Within rVV10, GeSeTe (space group #71) is found to have an enthalpy of formation of -0.07 eV per atom.
BaLa₃Te₄ (space group #65) was studied in PET-MAD-S 1.6 (machine-learned potential), where its enthalpy of formation equals -1.88 eV per atom.
Within HSE, MnMo₅ (space group #65) (remark: not the ground state) is found to have an enthalpy of formation of 0.17 eV per atom.
Ag₂GeS₂Se₂Zn (space group #42) was studied in r²SCAN, where its enthalpy of formation equals -0.41 eV per atom.